Formula	Case	Method	Remark	Result
bare Mo(110)	MoCl5 adsorbed on a full inhibitor layer of phenylphosphonic acid (bound by PhPO3H2 → PC6H6O3* + ½ H2; 2.0 per nm²), less one molecule per cell,, 1.54 nm² cell	r2SCAN+rVV10	not checked against measurements	adsorption energy for molecular (undissociated) adsorption, negative if favourable -7.26 eV
clean NiAl(110)	reaction Ru(dmbd)(CO)3 → C9H9O3Ru* + H* (by C-H scission; Ru(dmbd)(CO)3 = tricarbonyl(2,3-dimethylbutadiene)ruthenium), 0.92 nm² cell	r2SCAN+rVV10	this method missed its lab check on barriers; other bonds change too; the adsorbed molecule has a nearly broken bond	energy barrier with respect to the adsorbed state 1.06 eV
clean Ru(0001)	reaction SiC4H10* + SiC4H9* + H* → Si2C4H11* + C4H9* at a full inhibitor layer of butylsilane (bound by SiH3(nBu) → SiC4H10* + H2; 6.3 per nm²), 1.57 nm² cell	transition-state theory on r2SCAN+rVV10	this method missed its lab check on layers' densities and losses; the product can fall back, so it assumes a further step that takes 1 s; the products may lie far above their lowest places; with estimated vibrations	log10 of the site-normalized net reaction rate in s⁻¹ at 150 °C, with competing channels neglected -23.9; log10 of the site-normalized net reaction rate in s⁻¹ at 250 °C, with competing channels neglected -19.3; log10 of the site-normalized net reaction rate in s⁻¹ at 350 °C, with competing channels neglected -16.2; log10 of the site-normalized net reaction rate in s⁻¹ at 450 °C, with competing channels neglected -14.0
clean (111) face of CoSi2 exposing a Si-Co-Si triple layer	reaction [C6H5N]H* + Hf(NMe2)4 → [C6H5N]Hf(NMe2)3* + HNMe2 (Hf(NMe2)4 = tetrakis(dimethylamido)hafnium) at a full inhibitor layer of aniline (bound by aniline → C6H6N* + H*; 3.6 per nm²), less one molecule per cell,, 1.10 nm² cell, gas at 10 Pa	transition-state theory on r2SCAN+rVV10	not checked against measurements; an unconfirmed saddle; the true top may be higher; with estimated vibrations	log10 of the site-normalized net reaction rate in s⁻¹ at 150 °C, with competing channels neglected -3.7; log10 of the site-normalized net reaction rate in s⁻¹ at 250 °C, with competing channels neglected -4.5; log10 of the site-normalized net reaction rate in s⁻¹ at 350 °C, with competing channels neglected -5.0
amorphous Si2N2O surface terminated with 1.7 NH2, 3.4 OH and 3.4 NH groups per nm²	tetrakis(dimethylamido)hafnium adsorbed on a full inhibitor layer of (dimethylamino)trimethylsilane (bound by SiMe3(NMe2) + H* → SiC3H9* + C2H7N; 2.5 per nm²), 1.18 nm² cell	transition-state theory on HSE06-D3(BJ)//r2SCAN+rVV10	not checked against measurements; one patch of a glass that a learned potential made; the slab has a lower form; with estimated vibrations	log10 of the rate constant for non-dissociative desorption in s⁻¹ at 150 °C 12.0
a-HfO2 (6.7 OH/nm²)	bis(ethylcyclopentadienyl)ruthenium adsorbed on a full inhibitor layer of bis(dimethylamino)dimethylsilane (bound by SiMe2(NMe2)2 + H* → SiC4H12N* + C2H7N; 1.7 per nm²), less one molecule per cell,, 1.19 nm² cell	HSE06-D3(BJ)//r2SCAN+rVV10	not checked against measurements; one patch of a glass that a learned potential made	adsorption energy for molecular (undissociated) adsorption, negative if favourable -1.59 eV
amorphous MoO3 slab with a surface OH density of 4.1 per nm², modeling the native oxide on molybdenum	reaction O-H* + MoCl5 → O-MoCl4* + HCl at a full inhibitor layer of (dimethylamino)trimethylsilane (bound by SiMe3(NMe2) + H* → SiC3H9* + C2H7N; 2.7 per nm²), less one molecule per cell,, 1.46 nm² cell	rev-vdW-DF2//r2SCAN+rVV10	not checked against measurements; from a constrained structure, not a true saddle; one patch of a glass that a learned potential made; the products lie above the transition state	ETS relative to the separated reactants -0.39 eV; ΔE‡ shift of the TS level by the inhibitor (inhibited − uninhibited, best site on each) -0.18 eV
Si(100)-(2×1):H with one H per dimer atom	bis(cyclopentadienyl)nickel adsorbed, 1.18 nm² cell, gas at 10 Pa	transition-state theory on optB88-vdW//r2SCAN+rVV10	not checked against measurements	log10 of the equilibrium site occupancy (fraction of sites) by the intact molecule at 250 °C, neglecting reactions -6.6
amorphous TiO2 carrying chemisorbed O-MoH(C5H5)2* (from MoCp2H2 + O-H*, H2 eliminated), 4.1 OH per nm²	reaction MoH(C5H5)2* + H2 → MoH2(C5H5)2* + H* (with that H on an atom that held the fragment, and then MoC10H12 leaves to the gas), 1.46 nm² cell, gas at 10 Pa	transition-state theory on optB88-vdW//r2SCAN+rVV10	not checked against measurements; an approximate top, which may be no true saddle; one patch of a glass that a learned potential made; with estimated vibrations	Arrhenius activation energy referenced to the adsorbed state at 250 °C 0.74 eV; base-10 logarithm of the unimolecular rate constant from the adsorbed state in s⁻¹ at 250 °C 4.2; log10 of the back-reaction rate constant in s⁻¹ at 250 °C 2.8; log10 of the reaction probability at 250 °C -7.9
AlN(0001), with NH2 on three in four of the top Al atoms and NH3 on the rest, carrying the product of N-H* + MoOCl4 → N-MoOCl3* + HCl	reaction MoOCl3* + H2 → MoHCl3(OH)*, 1.00 nm² cell, gas at 10 Pa	transition-state theory on r2SCAN+rVV10	not checked against measurements; the polar slab has an unscreened field; the precursor's own reaction is doubtful; the product can fall back, so it assumes a further step that takes 1 s; with estimated vibrations	log10 of the site-normalized net reaction rate in s⁻¹ at 150 °C, with competing channels neglected -19.3; log10 of the site-normalized net reaction rate in s⁻¹ at 250 °C, with competing channels neglected -16.3; log10 of the site-normalized net reaction rate in s⁻¹ at 350 °C, with competing channels neglected -15.5; log10 of the site-normalized net reaction rate in s⁻¹ at 450 °C, with competing channels neglected -14.9
disordered RuO2 layer on Ru(0001), with 3.8 OH per nm² (a model of ruthenium's native oxide)	reaction Ru(chd)(CO)3 → RuC9H8O3* (in which its C bonds to the surface's O; Ru(chd)(CO)3 = tricarbonyl(1,3-cyclohexadiene)ruthenium), 1.57 nm² cell	r2SCAN+rVV10	this method missed its lab check on barriers; a lower, reacted state exists; one patch of a glass that a learned potential made	energy barrier with respect to the adsorbed state 0.36 eV
amorphous SiO2 with 4.1 OH per nm²	reaction O-[C3H9Si]* + LaCp3 → O-La(C5H5)2* + [C3H9Si]C5H5 (LaCp3 = tris(cyclopentadienyl)lanthanum) at a full inhibitor layer of (dimethylamino)trimethylsilane (bound by SiMe3(NMe2) + H* → SiC3H9* + C2H7N; 2.8 per nm²), 1.45 nm² cell, gas at 10 Pa	transition-state theory on optB88-vdW//r2SCAN+rVV10	not checked against measurements; a higher saddle may lie on the way; from a constrained structure, not a true saddle; one patch of a glass that a learned potential made; the slab has a lower form; the true top may be higher; with estimated vibrations	base-10 logarithm of the unimolecular rate constant from the adsorbed state in s⁻¹ at 250 °C -11.5; log10 of the back-reaction rate constant in s⁻¹ at 250 °C 3.6; log10 of the reaction probability at 250 °C -19.5
bare TiN(100)	reaction C2H5S* → C2H5* + S* at a full inhibitor layer of diethyl sulfide (bound by Et2S → C2H5S* + C2H5*; 2.2 per nm²), 1.78 nm² cell	transition-state theory on optB88-vdW//r2SCAN+rVV10	r2SCAN+rVV10 missed its lab check on layers' densities and losses; the reference surface relaxed to a lower form; with estimated vibrations	Arrhenius activation energy for the forward reaction (250 °C) 1.57 eV; decadic logarithm of the rate constant for the forward step in s⁻¹ at 250 °C -1.6; log10 of the site-normalized forward reaction rate in s⁻¹ at 250 °C, treating the reaction as irreversible -1.6
bare C54-TiSi2(001)	H2O adsorbed on a full inhibitor layer of 3-hexyne (bound by hexyne → C6H9* + H*; 2.6 per nm²), 1.57 nm² cell	RPBE//r2SCAN+rVV10	r2SCAN+rVV10 missed its lab check on layers' densities and losses; the slab has a lower form	adsorption energy for molecular (undissociated) adsorption, negative if favourable 0.36 eV
clean W(110)	WF6 adsorbed on a full inhibitor layer of aniline (bound by aniline → C6H6N* + ½ H2; 2.7 per nm²), less one molecule per cell,, 1.48 nm² cell	optB88-vdW//r2SCAN+rVV10	not checked against measurements	adsorption energy for molecular (undissociated) adsorption, negative if favourable -3.04 eV
bare Cu(111)	reaction Ru(acac)2(CO)2 → Ru(acac)(CO)2* + acac* (Ru(acac)2(CO)2 = bis(acetylacetonato)dicarbonylruthenium), 1.48 nm² cell	RPBE//r2SCAN+rVV10	not checked against measurements	reaction energy to the adsorbed products relative to the separated reactants (annealed surface) 1.70 eV
amorphous Si3N4 with 4.3×10¹⁴ cm⁻² NH2 and 4.3×10¹⁴ cm⁻² NH	reaction N-H* + HfCl4 → N-HfCl3* + HCl at a full inhibitor layer of (3-aminopropyl)triethoxysilane (bound by APTES → SiC9H22NO3* + H*; 1.7 per nm²), 1.16 nm² cell, gas at 10 Pa	transition-state theory on optB88-vdW//r2SCAN+rVV10	not checked against measurements; its edge-sharing tetrahedra may be unusually reactive; one patch of a glass that a learned potential made; other bonds change too; the reference layer relaxed to a lower form; the slab has a lower form; with estimated vibrations	log10 of the site-normalized net reaction rate in s⁻¹ at 150 °C, with competing channels neglected -4.2; log10 of the site-normalized net reaction rate in s⁻¹ at 250 °C, with competing channels neglected -0.6; log10 of the site-normalized net reaction rate in s⁻¹ at 350 °C, with competing channels neglected 1.8
hydroxylated m-ZrO2(-111) with 4.5 × 10¹⁴ bridging OH/cm²	reaction O-H* + Ru(C6H6)(chd) → O-Ru(C6H6)(chd·H)* (Ru(C6H6)(chd) = (benzene)(1,3-cyclohexadiene)ruthenium), 1.33 nm² cell	optB88-vdW//r2SCAN+rVV10	r2SCAN+rVV10 missed its lab check on barriers; a lower path may exist; the saddle may be that of another motion	energy barrier with respect to the adsorbed state 1.06 eV; ETS relative to the separated reactants 0.04 eV
clean Co(0001)	reaction [C4H9S]* + HfCl4 → Cl* + [C4H9S]HfCl3 at a full inhibitor layer of butanethiol (bound by BuSH → C4H9S* + ½ H2; 6.1 per nm²), less one molecule per cell,, 1.47 nm² cell, gas at 10 Pa	transition-state theory on optB88-vdW//r2SCAN+rVV10	not checked against measurements; from a constrained structure, not a true saddle; the products lie above the transition state; the top may be a constrained point on the way into the layer; with estimated vibrations	base-10 logarithm of the unimolecular rate constant from the adsorbed state in s⁻¹ at 250 °C 6.7
rutile SnO2(110) with 4.7 nm⁻² terminal OH and 4.7 nm⁻² bridging OH	reaction O-H* + RuO4 → O-RuO3(OH)*, 1.29 nm² cell	HSE06-D3(BJ)//r2SCAN+rVV10	not checked against measurements; includes a surface proton's move; sensitive to the slab's thickness; the product is barely a minimum	final-state energy with products adsorbed, relative to reactants at infinite separation 0.70 eV
Si0.5Ge0.5(100) carrying OH on the Si and H on the Ge of each dimer, alternately on either side of the row	reaction O-H* + MoF6 → O-MoF5* + HF, 1.22 nm² cell, gas at 10 Pa	transition-state theory on HSE06-D3(BJ)//r2SCAN+rVV10	r2SCAN+rVV10 missed its lab check on sticking probabilities; an electron probably moves on adsorption; its electronic state is in doubt; one random arrangement of the alloy	log10 of the site-normalized net reaction rate in s⁻¹ at 150 °C, with competing channels neglected 3.7; log10 of the site-normalized net reaction rate in s⁻¹ at 250 °C, with competing channels neglected 3.3; log10 of the site-normalized net reaction rate in s⁻¹ at 350 °C, with competing channels neglected 2.7; log10 of the site-normalized net reaction rate in s⁻¹ at 450 °C, with competing channels neglected 2.3
a-Ta2O5 (4.7 OH/nm²)	(1,3-cyclohexadiene)(p-cymene)ruthenium adsorbed, 1.27 nm² cell	r2SCAN+rVV10	one patch of a glass that a learned potential made; the slab has a lower form	dipole moment change per cell upon adsorption (positive end outward = positive) 0.01 e Å; adsorption-energy ZPE correction 0.06 eV; harmonic adsorption entropy at 250 °C and 1 bar -214 J/(mol K)
Cu2O(100) bearing 5.6 bridging OH per nm², as a model of copper's native oxide, with the product of MoO2Br2 reacting at O-H* to give O-MoO2Br* and HBr	reaction MoO2Br* + H2 → MoHOBr(OH)*, 1.43 nm² cell, gas at 10 Pa	transition-state theory on optB88-vdW//r2SCAN+rVV10	not checked against measurements; a lower path may exist; the path was followed in a higher electronic state; with estimated vibrations	base-10 logarithm of the unimolecular rate constant from the adsorbed state in s⁻¹ at 250 °C -4.7
hexagonal La2O3(0001) surface with a hydroxyl density of 10.0 OH/nm²	bis(ethylcyclopentadienyl)ruthenium adsorbed on a full inhibitor layer of aniline (bound by aniline + OH* → C6H6N* + H2O; 3.3 per nm²), 1.20 nm² cell, gas at 10 Pa	transition-state theory on ωB97M-V//r2SCAN+rVV10	not checked against measurements; the slab has a lower form; the surface has many forms, and lower ones may exist; with estimated vibrations	log10 of the equilibrium site occupancy (fraction of sites) by the intact molecule at 250 °C, neglecting reactions -6.4
amorphous Al2O3 with 7.2 × 10¹⁴ F atoms/cm²	reaction Hf(NEtMe)4 → Hf(NEtMe)3* + NEtMe* (Hf(NEtMe)4 = tetrakis(ethylmethylamido)hafnium), 2.22 nm² cell	HSE06-D3(BJ)//r2SCAN+rVV10	r2SCAN+rVV10 missed its lab check on barriers; includes a rearrangement of the surface; one patch of a glass that a learned potential made; the slab has a lower form	energy barrier with respect to the adsorbed state 0.79 eV
wurtzite CoO(0001) with 5.7 bridging OH per nm² (a model of cobalt's native oxide)	MoO2Cl2 adsorbed on a full inhibitor layer of 3-hexyne (bound by hexyne + H* → C6H11*; 2.8 per nm²), less one molecule per cell,, 1.40 nm² cell, gas at 10 Pa	transition-state theory on r2SCAN+rVV10	not checked against measurements; with estimated vibrations	log10 of the equilibrium site occupancy (fraction of sites) by the intact molecule at 400 °C, neglecting reactions 0.0